With WC, we obtain for A15 Mo3Ge (space group Pm-3n) a density of states within about 0.4 eV of the Fermi energy of 0.512 states/eV per atom.
With rVV10, we obtain for a substitutional platinum impurity at the antimony site (PtSb) (3-fold site) in monoclinic Sb₂AsS₂ (space group C2/m, monoclinic) (1 out of 12) a density of states within about 0.4 eV of the Fermi energy of 0.143 states/eV per atom.
Calculations on O substituting for N in Ba3CrN3 (space group P63/m) (1 in 12) with HSE06 yield a density of states within about 0.4 eV of the Fermi energy of 0.073 states/eV per atom, a near-E_F spin polarization of -1.10 %, a M_tot per cell of 1.002 μ_B and a highest spin moment of any atom of 0.888 μ_B.
Calculations on a substitutional carbon impurity at the nitrogen site (CN) in rhombohedral Ca₂N (space group R3̄m, rhombohedral) (1 out of 16) with LDA yield a density of states within about 0.4 eV of the Fermi energy of 0.342 states/eV per atom.
With r2SCAN, we obtain for hexagonal Zn₄Ni₃ (space group P6₃/m, hexagonal) a density of states within about 0.4 eV of the Fermi energy of 0.545 states/eV per atom.
Calculations on a substitutional zirconium impurity at the tantalum site (ZrTa) in tetragonal Pd₂RuTa (space group P4/mmm, tetragonal) (1 out of 8) with PBEsol yield a density of states within about 0.4 eV of the Fermi energy of 0.688 states/eV per atom.
Calculations on a neutral Ir vacancy (next to 12 Ir) in Ir3Ni (space group P4/mmm) (32-atom cell) with r2SCAN+SOC yield a density of states within about 0.4 eV of the Fermi energy of 1.134 states/eV per atom.
Calculations on a neutral missing carbon atom (VC) (site 4 of 4) in triclinic ordered SnSi₂.₅Ge₁.₅C₂ (space group P1, triclinic) (28-atom supercell) with r2SCAN yield a density of states within about 0.4 eV of the Fermi energy of 0.183 states/eV per atom.
Calculations on a neutral Mg-on-Ru antisite in Mg3Y4Ru2 (space group P2/m) (36-atom cell) with r2SCAN+SOC yield a density of states within about 0.4 eV of the Fermi energy of 0.773 states/eV per atom.
Calculations on neutral zirconium on the hafnium site (ZrHf) in monoclinic ordered CaHf₀.₅Zr₀.₅Sb₂ (space group P2/m, monoclinic) (32-atom supercell) with PBEsol yield a density of states within about 0.4 eV of the Fermi energy of 0.281 states/eV per atom.
Calculations on a substitutional calcium impurity at the magnesium site (CaMg) (site 1 of 4) in tetragonal AlIn₂Mg₉ (space group P4/mmm, tetragonal) (1 out of 36) with SOGGA yield a density of states within about 0.4 eV of the Fermi energy of 0.416 states/eV per atom.
With r2SCAN+SOC, we obtain for tetragonal ordered Sr₁.₅Ca₀.₅Zn (space group P4/mmm, tetragonal) a density of states within about 0.4 eV of the Fermi energy of 0.824 states/eV per atom.
Calculations on a neutral missing indium atom (VIn) (site 3 of 3) in orthorhombic In₅Rh₆La (space group Cmmm, orthorhombic) (36-atom supercell) with HISS yield a density of states within about 0.4 eV of the Fermi energy of 0.244 states/eV per atom.
With WC, we obtain for delta1-MoN a density of states within about 0.4 eV of the Fermi energy of 0.560 states/eV per atom.
Calculations on monoclinic Ga₄Mg₂Ca₃ (space group C2/m, monoclinic) with PBEsol yield a density of states within about 0.4 eV of the Fermi energy of 0.487 states/eV per atom.
Calculations on a neutral Nb-on-Au antisite in Nb2Ru2Au (space group P4/mbm) (30-atom cell) with SG4 yield a density of states within about 0.4 eV of the Fermi energy of 0.757 states/eV per atom.
With r2SCAN, we obtain for a neutral missing oxygen atom (Va_O) (site 3 of 3) in monoclinic MnV₃Zn₂O₈ (space group C2/m, monoclinic) (28-atom supercell) (remark: doubtful: the cell isn't fully relaxed) a density of states within about 0.4 eV of the Fermi energy of 0.237 states/eV per atom, a near-E_F spin polarization of -12.85 %, a M_tot per cell of 4.019 μ_B and a highest spin moment of any atom of 3.650 μ_B.
With HSE06, we obtain for Al substituting for Ge (site 3 of 7) in Ge7C (space group Pm) (1 in 28) a density of states within about 0.4 eV of the Fermi energy of 0.089 states/eV per atom.
With MS2, we obtain for a neutral La interstitial in MgLa2Ge2 (space group P4/mbm) (30-atom cell) a density of states within about 0.4 eV of the Fermi energy of 0.434 states/eV per atom.
Calculations on neutral copper on the nickel site (CuNi) in cubic CuNi₄Sc (space group F4̄3m, cubic) (24-atom supercell) with HSE06 yield a density of states within about 0.4 eV of the Fermi energy of 0.514 states/eV per atom.
With r2SCAN, we obtain for a substitutional niobium impurity at the hafnium site (NbHf) in monoclinic Ti₅HfN₅ (space group C2/m, monoclinic) (1 out of 4) a density of states within about 0.4 eV of the Fermi energy of 0.463 states/eV per atom.
Calculations on a neutral missing rhodium atom (VRh) (4-fold site) in hexagonal Rh₆ScAs₄ (space group P6̄m2, hexagonal) (33-atom supercell) with rev-vdW-DF2 yield a density of states within about 0.4 eV of the Fermi energy of 0.535 states/eV per atom.
Calculations on tetragonal GaAgMg₂Ba (space group I4mm, tetragonal) with r2SCAN yield a density of states within about 0.4 eV of the Fermi energy of 0.602 states/eV per atom.
Calculations on a neutral native platinum interstitial (Ptᵢ) in monoclinic ordered IrPt₃Ge₀.₅Si₃.₅ (space group Pm, monoclinic) (32-atom supercell) with r2SCAN yield a density of states within about 0.4 eV of the Fermi energy of 0.191 states/eV per atom.
With PBEsol, we obtain for Pb substituting for In in Ca2Zn2In (space group P4/mbm) (1 in 6) a density of states within about 0.4 eV of the Fermi energy of 0.582 states/eV per atom.
With PBEsol, we obtain for a substitutional chromium impurity at the aluminum site (CrAl) in 211 MAX phase AlTi₂C (1 out of 8) a density of states within about 0.4 eV of the Fermi energy of 0.516 states/eV per atom, a near-E_F spin polarization of 4.65 %, a M_tot per cell of 3.783 μ_B and a highest spin moment of any atom of 3.178 μ_B.
With r2SCAN, we obtain for a substitutional tantalum impurity at the scandium site (TaSc) (next to 3 N) in rhombohedral Sc₈CN₃ (space group R3̄m, rhombohedral) (1 out of 16) a density of states within about 0.4 eV of the Fermi energy of 0.583 states/eV per atom.
With r2SCAN+SOC, we obtain for a substitutional germanium impurity at the antimony site (GeSb) in tetragonal Sc₂Y₂CSb₂ (space group I4/mmm, tetragonal) (1 out of 10) a density of states within about 0.4 eV of the Fermi energy of 0.691 states/eV per atom.
Calculations on a neutral Ni vacancy (site 4 of 4) in Fe2Ni9Zn (space group P4/mmm) (48-atom cell) with PBEsol yield a density of states within about 0.4 eV of the Fermi energy of 0.873 states/eV per atom, a near-E_F spin polarization of -43.13 %, a M_tot per cell of 39.88 μ_B and a highest spin moment of any atom of 2.832 μ_B.
With HSE06, we obtain for a substitutional phosphorus impurity at the selenium site (PSe) in trigonal Y₃Sb₂Se (space group P3̄m1, trigonal) (1 out of 4) a density of states within about 0.4 eV of the Fermi energy of 0.225 states/eV per atom.
With HSE06, we obtain for Al substituting for Ga (site 1 of 3) in Y2Cu3InGa4 (space group C222) (1 in 12) a density of states within about 0.4 eV of the Fermi energy of 0.302 states/eV per atom.
With r2SCAN+rVV10, we obtain for a neutral missing antimony atom (VSb) in hexagonal CoTi₆Sb₂ (space group P6̄2m, hexagonal) (27-atom supercell) a density of states within about 0.4 eV of the Fermi energy of 1.072 states/eV per atom.